First-principles data

| compound | space group | functional | net magnetic moment μ [Bohr magnetons per atom] |
|---|---|---|---|
| Cr2Si | Pnma | r2SCAN meta-GGA | 0.0 |
| Y2ZrN2S2 | Cmce | r2SCAN+rVV10 | 0.0 |
| Mn3AlAs3 | C2221 | r2SCAN+rVV10 | 0.7 |
| Ta4CuC | P-3m1 | r2SCAN meta-GGA | 0.0 |